Calculated properties

formula & space group & system & functional & remark & result \\
\hline
4H-SiC & - & In(C) defect, 4H structure, defect on C_h with net charge +1 and 2 unpaired electrons, carrier scattering not included, mean over crystal directions & PBEsol (partly with r²SCAN force constants) + T-matrix and Boltzmann transport & the same calculation in r2SCAN missed its lab check on dopants that give free carriers; the defect's scattering is probably a little low; leaves out scattering by the defect's spin or reorientation; rough, as it's largely extrapolated to long waves; from a small supercell, whose images affect the defect strongly; sensitive to a small gap between the defect's levels & κ_L at room temperature with 1 × 10²¹ defects/cm³ 34.3 W m-1 K-1 \\
GaAs & - & H(i) defect, -1 charge state, 1 × 10²⁰ defects per cm³, excluding phonon scattering by free carriers & PBEsol (partly with r²SCAN force constants) + T-matrix and Boltzmann transport & the same calculation in r2SCAN missed its lab check on dopants that give free carriers; the defect's scattering is probably a little low; from a small supercell, whose images affect the defect strongly & LTC at room temperature with a 20 nm boundary MFP 4.83 W m-1 K-1; LTC at room temperature with a 100 nm boundary MFP 8.60 W m-1 K-1; LTC at room temperature with a 1000 nm boundary MFP 13.7 W m-1 K-1 \\
C & Fd-3m, no. 227 & Fe(C) defect, neutral charge state & r²SCAN + T-matrix and Boltzmann transport & this method missed its lab check; rough, as it's largely extrapolated to long waves & κ_L at room temperature with 1 × 10²¹ defects/cm³ 199 W m-1 K-1 \\
beta-Si3N4 & P63/m & interstitial B, charge +1, no free-carrier scattering, 1e20 defects/cm³, averaged over directions & r²SCAN + T-matrix and Boltzmann transport & this method missed its lab check on dopants that give free carriers; the defect's scattering is probably a little low; this method makes the pure crystal's conductivity far too high & LTC at room temperature with a 20 nm boundary MFP 18.6 W m-1 K-1; LTC at room temperature with a 100 nm boundary MFP 37.7 W m-1 K-1; LTC at room temperature with a 1000 nm boundary MFP 69.9 W m-1 K-1 \\
BN & F-43m & interstitial F, charge +1, no free-carrier scattering & PBEsol (partly with r²SCAN force constants) + T-matrix and Boltzmann transport & the same calculation in r2SCAN missed its lab check on dopants that give free carriers; the defect's scattering is probably a little low; from a small supercell, whose images affect the defect strongly & phonon thermal conductivity at room temperature and a defect density of 1 × 10¹⁷ cm⁻³ 867 W m-1 K-1; κ_lat(300 K) at a defect concentration of 1×10¹⁸ cm⁻³ 855 W m-1 K-1; k_L (300 K, defect conc. 1e19 cm⁻³) 770 W m-1 K-1; lattice contribution to the thermal conductivity at room temperature with 1 × 10²⁰ defects per cm³ 472 W m-1 K-1; κ_L at room temperature with 1 × 10²¹ defects/cm³ 176 W m-1 K-1 \\
AlN & - & Cl(i) defect, q = +1, without phonon-carrier scattering, orientational average & PBEsol (partly with r²SCAN force constants) + T-matrix and Boltzmann transport & the same calculation in r2SCAN missed its lab check on dopants that give free carriers; the defect's scattering is probably a little low & phonon thermal conductivity at room temperature and a defect density of 1 × 10¹⁷ cm⁻³ 312 W m-1 K-1; κ_lat(300 K) at a defect concentration of 1×10¹⁸ cm⁻³ 304 W m-1 K-1; k_L (300 K, defect conc. 1e19 cm⁻³) 251 W m-1 K-1; lattice contribution to the thermal conductivity at room temperature with 1 × 10²⁰ defects per cm³ 126 W m-1 K-1; κ_L at room temperature with 1 × 10²¹ defects/cm³ 42.6 W m-1 K-1 \\
zinc-blende InP & F-43m & Cl on P's site, charge +2, no free-carrier scattering, 1e20 defects/cm³ & HSE06 (partly with r²SCAN force constants) + T-matrix and Boltzmann transport & the same calculation in r2SCAN missed its lab check on dopants that give free carriers; the defect's scattering is probably a little low & κ_L (300 K, defect IFC perturbation only) 20.5 W m-1 K-1 \\
ZnO & - & Mo(Zn) defect, defect charge +4, conc. 1E20 cm-3, w/o free-carrier scattering, directional avg. & HSE06 (partly with r²SCAN force constants) + T-matrix and Boltzmann transport & the same calculation in r2SCAN missed its lab check on dopants that give free carriers; the change in the bonds probably reaches beyond the atoms calculated; rough, as an atom is too loosely held to be harmonic & lattice thermal conductivity κ_L at room temperature in the mass-only approximation for defect scattering 50.4 W m-1 K-1 \\
alpha-Al2O3 & - & Si(Al) defect, defect charge -1, conc. 1E20 cm-3, w/o free-carrier scattering, directional avg. & PBEsol (partly with r²SCAN force constants) + T-matrix and Boltzmann transport & the same calculation in r2SCAN missed its lab check on dopants that give free carriers; the defect's scattering is probably a little low; rough, as a distortion around the defect is nearly unstable & LTC at room temperature with a 20 nm boundary MFP 10.2 W m-1 K-1; LTC at room temperature with a 100 nm boundary MFP 15.0 W m-1 K-1; LTC at room temperature with a 1000 nm boundary MFP 19.7 W m-1 K-1 \\
bixbyite In2O3 & Ia-3, no. 206 & Al(In) defect, indium site of S6 point symmetry, charge q = +2, scattering from mobile carriers omitted, [defect] = 1 × 10²⁶ m⁻³ & PBEsol (partly with r²SCAN force constants) + T-matrix and Boltzmann transport & the same calculation in r2SCAN missed its lab check on dopants that give free carriers; the defect's scattering is probably a little low; rough, as an atom is too loosely held to be harmonic & κ_L (300 K, defect IFC perturbation only) 9.19 W m-1 K-1 \\
GaN & - & Si(N) defect, defect charge -1, conc. 1E20 cm-3, w/o free-carrier scattering, directional avg. & HSE06 (partly with r²SCAN force constants) + T-matrix and Boltzmann transport & the same calculation in r2SCAN missed its lab check on dopants that give free carriers; the defect's scattering is probably a little low; the change in the bonds probably reaches beyond the atoms calculated & κ_L (300 K, defect IFC perturbation only) 133 W m-1 K-1 \\
GaInZnO4 & R3m, no. 160 & La(In) defect, charge-neutral defect, ordered configuration, averaged over crystal directions & r²SCAN + T-matrix and Boltzmann transport & this method missed its lab check; the real, disordered material conducts heat much less well & phonon thermal conductivity at room temperature and a defect density of 1 × 10¹⁷ cm⁻³ 24.8 W m-1 K-1; κ_lat(300 K) at a defect concentration of 1×10¹⁸ cm⁻³ 24.7 W m-1 K-1; k_L (300 K, defect conc. 1e19 cm⁻³) 24.3 W m-1 K-1; lattice contribution to the thermal conductivity at room temperature with 1 × 10²⁰ defects per cm³ 22.0 W m-1 K-1; κ_L at room temperature with 1 × 10²¹ defects/cm³ 15.0 W m-1 K-1 \\